When ordered In0.4Al0.6As0.6Sb0.4 in Imm2 (+1% biaxial strain parallel to (001)) is calculated with PET-OMat-S (machine-learned potential), the strain energy is 1.279 meV/atom and the average in-plane stress (σxx + σyy)/2 (tensile > 0) is 0.715 GPa.
We ran r2SCAN+D3(BJ) on C6H9N3S2 in P21 (+1.2% biaxial strain in the (001) plane) and found that its strain energy is 0.216 meV/atom and its average in-plane stress (σxx + σyy)/2 (tensile > 0) is 0.203 GPa.